monoclinic C6H12CuN4OS2 (space group #9); r2SCAN+rVV10 shifted to the HSE06 gap; zero-frequency electronic refractive index 1.70; electronic part of the relative permittivity (εel) 2.91; refractive index at a wavelength of 589 nm 1.74; optical birefringence (λ → ∞) 0.168; birefringence at a wavelength of 589 nm 0.187; Abbe's number 31
RaNi4O8 (space group R-3m); HSE; max abs(m) in Ni atomic spheres 1.70 μ_B
rhombohedral Ba12RhAu6 (space group #148); r²SCAN; dNN(Ba–Rh) 3.02 Å; dNN(Ba–Au) 3.21 Å
monoclinic Zr2SeS2 (space group #15); r²SCAN; ħω_p (intraband, unscreened) 4.09 eV; minimum principal-axis bare plasma energy ħω_p,min 2.88 eV; energy of the lowest-lying plasmon 19.80 eV; negative of the ratio of the real to the imaginary part of the permittivity at 633 nm 0.02; solar-weighted absorptance of an optically thick sample 53 %; VLT (10 nm film) 61 %
tetragonal Pt3AgGa2 (space group #123); r²SCAN; imaginary part of the interband dielectric function at 3 eV 13; imaginary part of the interband dielectric function at 5 eV 5.9
tetragonal Ni14AlSb (space group #123); r²SCAN; ⟨q_Bader⟩(Ni) -0.17 e; ⟨q_Bader⟩(Al) 1.94 e; ⟨q_Bader⟩(Sb) 0.37 e
monoclinic SrCaN (space group #12); r2SCAN+rVV10; elastic constant C11 47.5 GPa; elastic constant C12 6.4 GPa; elastic constant C13 10.9 GPa; elastic constant C22 89.3 GPa; elastic constant C23 25.5 GPa; elastic constant C33 81.4 GPa
monoclinic ZrMo2Mn9 (space group #8); r²SCAN; main component Vzz of the EFG tensor at Zr -4.10 ×10²¹ V/m²; EFG asymmetry parameter η at the Zr site 0.69; magnitude of CQ(Zr) 17.4 MHz; frequency of the uppermost Zr NQR line 4.86 MHz
monoclinic Re4Si7 (space group #8); HSE; theoretical smallest direct gap 0.54 eV; theoretical energy gap including spin-orbit interaction 0.26 eV; theoretical direct band gap with SOC 0.36 eV; vs observed: ReSi1.75 (alloy, triclinic, P1): smallest direct gap = 0.36 eV (298 K, optical measurements), band gap = 0.15 eV (298 K, indirect, optical measurements)
monoclinic Ra2SrNpO6 (space group #14); r2SCAN+U; net magnetic moment μ 0.0 Bohr magnetons per atom
monoclinic C3H9Br2N (space group #14); r2SCAN+rVV10 shifted to the HSE06 gap; energy at which direct absorption first reaches 1 per micrometre 5.78 eV; theoretical absorption onset relative to the band gap 0.06 eV; energy at which direct absorption first reaches 10 per micrometre 5.86 eV; direct contribution to the absorption coefficient at 589 nm 0.00 per μm; ideal solar cell efficiency for a 0.5 μm thick absorber with direct absorption only 0.0 %
monoclinic NaCeBr4 (space group #12); r2SCAN+rVV10; ΔE_hull 68 meV/atom; cohesive energy 3.89 eV per atom; ρ_calc 3.98 g/cm^3